First-principles data

Calculations on a Fe-for-Nb substitution (Fe(Nb)) in ferroelectric lithium niobate (space group R3c) with DFT-r2SCAN yield a distance from the Fe atom to its nearest neighbour, O (charge +4) of 1.77 Å, a displacement of the Fe atom from the lattice site (charge +4) of 0.64 Å, a distance from the Fe atom to its nearest neighbour, O (charge +3) of 1.71 Å, a displacement of the Fe atom from the lattice site (charge +3) of 0.40 Å, a distance from the Fe atom to its nearest neighbour, O (charge -3) of 1.97 Å and a displacement of the Fe atom from the lattice site (charge -3) of 0.09 Å. With DFT-HSE06, we obtain for Fe on Dy's site in bixbyite Dy2O3 (on the 8a site with 6 O neighbours at a mean 2.28 Å) a distance from the Fe atom to its nearest neighbour, O (charge +3) of 1.91 Å, a displacement of the Fe atom from the lattice site (charge +3) of 0.00 Å, a distance from the Fe atom to its nearest neighbour, O (charge +2) of 1.91 Å, a displacement of the Fe atom from the lattice site (charge +2) of 0.00 Å, a distance from the Fe atom to its nearest neighbour, O (charge +1) of 1.91 Å and a displacement of the Fe atom from the lattice site (charge +1) of 0.00 Å. Calculations on interstitial Fe in ceria (CeO2) (space group Fm-3m) with DFT-r2SCAN yield a distance from the Fe atom to its nearest neighbour, O (charge +5) of 1.83 Å, a distance from the Fe atom to its nearest neighbour, O (charge +3) of 1.94 Å and a distance from the Fe atom to its nearest neighbour, O (charge +1) of 2.28 Å.